Calculated properties

TaPd2 (Immm) was studied in vdW-DF-cx (remark: doubtful: it includes the strain energy of another functional's geometry), where its formation energy per atom equals -0.5 eV atom⁻¹. Within PET-OMat-S (machine-learned potential), Ti2Pt3Ni3 (Pmmm) is found to have a lowest zone-centre optic mode frequency (negative when imaginary) of 96.50 cm-1. Zn2AlNS2 (Cmc2_1) was studied in GGA-PBEsol, where its volumetric mass density equals 4.091 g/cm³, its average nearest-neighbour interatomic distance equals 2.052 angstrom, its lattice parameter along the a axis equals 10.83 angstrom, its lattice constant b equals 6.177 angstrom, its c-axis length equals 5.723 angstrom and its mean S-site bond distance (CN = 4) equals 2.339 angstrom. ordered Sn3.5Si0.5C3 (R3m) was studied in PET-MAD-S 1.6 (machine-learned potential) (remark: without LO-TO splitting), where its highest-frequency Γ mode without LO–TO splitting equals 1191 cm-1. Within r²SCAN, Tl2MgH4 (I4/mmm) is found to have an electronic DOS in a window of about ±0.2 eV centered on the Fermi energy of 0.036 states/eV per atom. Cu2ZnCdGa2S6 (P1) was studied in HSE, where its electron band mass equals 0.19 m₀. Within r²SCAN, VZrCN (R3m) (-1% uniaxial strain along [0001]) is found to have a strain averaged over the two transverse directions of 0.253 %. Within HSE, SrLi2Y3S6 (C2/m) is found to have a calculated band-gap energy of 0.0 eV. Within GGA-PBEsol, Ni2AuAl (P4/mmm) is found to have a formation energy per atom of -0.4 eV atom⁻¹. body-centered cubic sulfur(VI) fluoride (at 2 GPa) was studied in HSE06+D3 (remark: doubtful: two programs disagree under rev-vdW-DF2), where its relative change in volume ΔV/V_0 equals -10.51 %. Within Stillinger-Weber (force field), Cd8S6TeSe (Pm) (remark: without LO-TO splitting) is found to have a highest-frequency Γ mode without LO–TO splitting of 375 cm-1. Within GGA-PBEsol, RbMgCuTe2 (I-4m2) is found to have an electron band mass of 0.16 m₀.